First-principles data

Zn3La2 (P-3m1) / mTASK / N(E) within ~0.2 eV of E_F: 0.625 states/eV per atom